DFT results

Crystal  Symmetry  Theory  Computed widest gap near the Fermi level [eV]  Computed gap between filled and empty levels [eV]
CdHgZn$_{6}$Te$_{8}$  Cm  r2SCAN+D3(BJ)-ATM  1.153  1.153